Simulation summary

aluminum nitride (AlN), rhenium at the aluminum position | DFT-HSE06 (remark: spin-orbit coupling matters here, and is left out; less sure for a partly filled d or f shell; the host's gap may be too narrow) | acceptor ionization energy (-1/0): 4.34 eV | Ec − ε(-1/0): 1.26 eV | ε(-2/-1) − Ev: 5.00 eV | Ec − ε(-2/-1): 0.60 eV